First-principles data

Within PBEsol, Al2NP [R3m] (-1% uniaxial strain along [1-100]) is found to have an average strain perpendicular to the loading direction of 0.273 %.
Ge2Ti2Te5 [P-3m1, no. 164] (+1% axial strain in the [11-20] direction) was studied in rev-vdW-DF2, where its average strain perpendicular to the loading direction equals -0.319 %.
Within PBE, AlB2-type VB2 [P6/mmm, no. 191] (+1.6% axial strain in the [1-100] direction) is found to have an average strain perpendicular to the loading direction of -0.284 %.
TlPO3 [P-42_1c, no. 114] (+1% axial strain in the [001] direction) was studied in PBEsol, where its average strain perpendicular to the loading direction equals -0.319 %.
Within PBEsol, SrAgSF [P4/nmm] (-3.6% uniaxial strain along [001]) is found to have an average strain perpendicular to the loading direction of 1.175 %.
Within PBE+D3(BJ), Ga4SeS3 [P3m1] (-1.2% uniaxial strain along [1-100]) is found to have an average strain perpendicular to the loading direction of 0.268 %.
matlockite-type BaFI (-0.75% axial strain in the [110] direction) was studied in PBE, where its average strain perpendicular to the loading direction equals 0.625 %.
Pt3Pb2TeS [R3m] (-0.5% uniaxial strain along [0001]) was studied in PBE, where its average strain perpendicular to the loading direction equals 0.287 %.
BaPbZr2O6 [Pmm2, no. 25] (+3% axial strain in the [001] direction) was studied in LDA, where its average strain perpendicular to the loading direction equals -0.820 %.
Within PBE, WMo3 [R-3m, no. 166] (-1.2% axial strain in the [1-100] direction) is found to have an average strain perpendicular to the loading direction of 0.375 %.
Within PBEsol, MoGeC2 [P3m1, no. 156] (+3% axial strain in the [0001] direction) is found to have an average strain perpendicular to the loading direction of -0.823 %.
Within PBE, Mn2CoAgSb2 [R3m, no. 160] (-1% axial strain in the [11-20] direction) is found to have an average strain perpendicular to the loading direction of 0.384 %.
Within PBE, SnSi7C8 [P3m1, no. 156] (+1.5% axial strain in the [11-20] direction) is found to have an average strain perpendicular to the loading direction of -0.228 %.
NaZnP [P4/nmm, no. 129] (+3% axial strain in the [001] direction) was studied in PBEsol, where its average strain perpendicular to the loading direction equals -0.485 %.
Within PBEsol, AlN [P6_3/mmc, no. 194] (+1.5% axial strain in the [11-20] direction) is found to have an average strain perpendicular to the loading direction of -0.173 %.
MgHgS2 [R3m] (-2.4% uniaxial strain along [11-20]) was studied in LDA, where its average strain perpendicular to the loading direction equals 0.897 %.
Fe2O3 [R-3c, no. 167] (-1% axial strain in the [0001] direction) was studied in PBE, where its average strain perpendicular to the loading direction equals 0.375 %.
Cd5S4Te [R3m, no. 160] (+1.5% axial strain in the [0001] direction) was studied in PBEsol, where its average strain perpendicular to the loading direction equals -0.465 %.
Within PBE, HfZr2N3 [P-3m1, no. 164] (+2.25% axial strain in the [0001] direction) is found to have an average strain perpendicular to the loading direction of -0.649 %.
ZrN [P63/mmc] (+0.5% uniaxial strain along [0001]) was studied in PBEsol, where its average strain perpendicular to the loading direction equals -0.106 %.
CdMnSeTe [R3m, no. 160] (+1% axial strain in the [0001] direction) was studied in PBEsol (remark: not the ground state), where its average strain perpendicular to the loading direction equals -0.299 %.
L10 NiFe [P4/mmm] (-0.75% uniaxial strain along [001]) was studied in PBE, where its average strain perpendicular to the loading direction equals 0.246 %.
Cu2CoAl [P-3m1, no. 164] (+0.75% axial strain in the [0001] direction) was studied in PBE, where its average strain perpendicular to the loading direction equals -0.165 %.
Within r²SCAN+D3(BJ), AsI3 [R-3, no. 148] (-1% axial strain in the [1-100] direction) is found to have an average strain perpendicular to the loading direction of 0.125 %.
Within PBE, Hf3NbFe8 [P3m1] (+1.6% uniaxial strain along [0001]) is found to have an average strain perpendicular to the loading direction of -0.407 %.
Within PBEsol, K6ZnS4 [P6_3mc, no. 186] (-0.75% axial strain in the [11-20] direction) is found to have an average strain perpendicular to the loading direction of 0.226 %.
Within PBEsol, SrCo2P2 [I4/mmm, no. 139] (-0.8% axial strain in the [001] direction) (remark: doubtful) is found to have an average strain perpendicular to the loading direction of 0.259 %.
Within PBEsol, trigonal Te [P3_121, no. 152] (-2.25% axial strain in the [11-20] direction) is found to have an average strain perpendicular to the loading direction of 0.602 %.
HfTiSe4 [P-3m1, no. 164] (+2% axial strain in the [11-20] direction) was studied in r²SCAN+D3(BJ), where its average strain perpendicular to the loading direction equals -0.412 %.
Within PBEsol, CdZnTe2 [P3m1, no. 156] (+1.5% axial strain in the [11-20] direction) is found to have an average strain perpendicular to the loading direction of -0.465 %.
L11 CoPt [R-3m] (-4.5% uniaxial strain along [0001]) was studied in PBEsol, where its average strain perpendicular to the loading direction equals 1.274 %.
Within PBEsol, rhombohedral BiFeO3 (+2% axial strain in the [0001] direction) is found to have an average strain perpendicular to the loading direction of -0.327 %.